Calculated properties

| compound | symmetry | case | measured | functional | result |
|---|---|---|---|---|---|
| Ga$_3$B$_4$P$_7$ | No. 119 | Al atom occupying a B lattice site (site 1 of 2), doped with 12.5% aluminum | - | HSE06 | length of lattice vector a 3.500 angstrom; lattice parameter c 35.76 angstrom; average bond length at the dopant site (4 nearest neighbors) 2.300 angstrom; per-atom volume change ΔV/V$_0$ 4.289 % |
| Ba2CuO4 | I4/mmm | - | Ba2CuO4 (I4/mmm): a = 3.85, c = 14.6 Å (film) | r2SCAN | length of lattice vector a 4.008 angstrom; lattice parameter c 12.93 angstrom |
| La3LuO6 | R-3 | N substituting for O (site 1 of 2), 1 in 24 | - | HSE06 | length of lattice vector a 10.08 angstrom; lattice parameter c 11.74 angstrom; average bond length at the dopant site (4 nearest neighbors) 2.462 angstrom; per-atom volume change ΔV/V$_0$ 0.427 % |
| MgAgAs-type ErNiSb | - | Si atom occupying a Sb lattice site, 1/8 substitution | - | PBEsol | length of lattice vector a 6.217 angstrom; average bond length at the dopant site (4 nearest neighbors) 2.616 angstrom; per-atom volume change ΔV/V$_0$ -1.614 % |
| calcium indate | No. 63 | F atom occupying an O lattice site (next to 2 Ca and 3 In), 1/16 substitution | - | r2SCAN | length of lattice vector a 3.228 angstrom; cell length b 10.65 angstrom; lattice parameter c 10.52 angstrom; average bond length at the dopant site (5 nearest neighbors) 2.426 angstrom; per-atom volume change ΔV/V$_0$ 2.229 % |
| tritin tetroxide | No. 14 | Fe atom occupying a Sn lattice site (3-fold site), 1/12 substitution | - | r2SCAN+rVV10 | length of lattice vector a 8.026 angstrom; cell length b 4.841 angstrom; lattice parameter c 5.783 angstrom; average bond length at the dopant site (3 nearest neighbors) 1.888 angstrom; per-atom volume change ΔV/V$_0$ -0.945 % |
| HfZrSbAs | No. 187 | - | - | r2SCAN | length of lattice vector a 3.921 angstrom; lattice parameter c 13.24 angstrom; crystal density 8.787 g/cm³; mean nearest-neighbor separation 2.738 angstrom; minimum nearest-neighbour distance 2.658 angstrom |
| CsCO$_3$ | No. 167 | - | - | PBEsol | length of lattice vector a 5.944 angstrom; lattice parameter c 22.59 angstrom |
| Ti3IrO | I4/mcm | - | - | r2SCAN | length of lattice vector a 5.680 angstrom; lattice parameter c 8.331 angstrom |
| TaCo$_4$Ag | No. 216 | - | - | PBEsol | length of lattice vector a 6.629 angstrom |
| SrPS$_3$ | No. 14 | Se atom occupying a S lattice site (site 1 of 3), 1/24 substitution | - | HSE06 | length of lattice vector a 6.782 angstrom; cell length b 7.661 angstrom; lattice parameter c 11.48 angstrom; mean distance between the dopant and the closest atom 2.182 angstrom; per-atom volume change ΔV/V$_0$ 0.731 % |
| NiCu$_8$ | No. 139 | Mn atom occupying a Cu lattice site (next to 10 Cu and 2 Ni), 1/24 substitution | - | PBEsol | length of lattice vector a 7.548 angstrom; lattice parameter c 3.555 angstrom; average bond length at the dopant site (12 nearest neighbors) 2.520 angstrom; per-atom volume change ΔV/V$_0$ 0.700 % |
| BaTiRhP2 | I-4m2 | - | - | r2SCAN | length of lattice vector a 3.973 angstrom; lattice parameter c 13.20 angstrom |
| BaMnWO$_6$ | No. 149 | - | - | HSE06 | length of lattice vector a 5.098 angstrom; lattice parameter c 5.741 angstrom; crystal density 6.066 g/cm³; mean nearest-neighbor separation 1.984 angstrom; minimum nearest-neighbour distance 1.893 angstrom |
| Al$_3$AsSb$_2$ | No. 119 | Ge atom occupying an As lattice site, 1/9 substitution | - | r2SCAN | length of lattice vector a 4.253 angstrom; lattice parameter c 18.04 angstrom; average bond length at the dopant site (4 nearest neighbors) 2.491 angstrom; per-atom volume change ΔV/V$_0$ 0.127 % |
| Y2Sc5InN8 | C2/m | Lu substituting for Y, 1 in 6 | - | r2SCAN | length of lattice vector a 10.84 angstrom; cell length b 3.274 angstrom; lattice parameter c 11.29 angstrom; average bond length at the dopant site (6 nearest neighbors) 2.336 angstrom; per-atom volume change ΔV/V$_0$ -0.466 % |
| SrRh$_2$B$_2$N | No. 139 | K atom occupying a Sr lattice site, 1/5 substitution | - | r2SCAN | length of lattice vector a 3.841 angstrom; lattice parameter c 10.20 angstrom; average bond length at the dopant site (4 nearest neighbors) 2.772 angstrom; per-atom volume change ΔV/V$_0$ -0.083 % |
| Ti$_2$Rh$_4$Ni$_2$B | No. 139 | - | - | r2SCAN | length of lattice vector a 5.550 angstrom; lattice parameter c 7.366 angstrom |
| RhHg$_2$ | No. 123 | Cd atom occupying a Hg lattice site, 1/16 substitution | - | r2SCAN | length of lattice vector a 4.580 angstrom; lattice parameter c 3.032 angstrom; average bond length at the dopant site (10 nearest neighbors) 2.985 angstrom; per-atom volume change ΔV/V$_0$ -0.159 % |
| Zr$_6$CuAs$_2$ | - | (10$\bar{1}$0)-oriented film, film thickness ~13 Å, plane indexed on the ordered lattice | - | PBEsol | length of lattice vector a 3.651 angstrom; cell length b 7.377 angstrom; mean nearest-neighbor separation 2.705 angstrom; distance between the outermost atomic planes 11.07 angstrom |
| La$_2$Rh$_4$ZnGe$_3$ | No. 21 | Si atom occupying a Ge lattice site (4-fold site), 1/9 substitution | - | r2SCAN | length of lattice vector a 6.000 angstrom; cell length b 6.001 angstrom; lattice parameter c 10.24 angstrom; average bond length at the dopant site (4 nearest neighbors) 2.412 angstrom; per-atom volume change ΔV/V$_0$ -0.430 % |
| LaAuGe | P-6m2 | - | - | r2SCAN | length of lattice vector a 4.434 angstrom; lattice parameter c 4.254 angstrom |
| CaCdI4 | C2/m | - | - | r2SCAN+D3(BJ) | length of lattice vector a 15.89 angstrom; cell length b 4.356 angstrom; lattice parameter c 7.562 angstrom |
| BaNbP$_2$O$_8$ | No. 12 | - | - | r2SCAN | length of lattice vector a 8.419 angstrom; cell length b 5.320 angstrom; lattice parameter c 7.859 angstrom |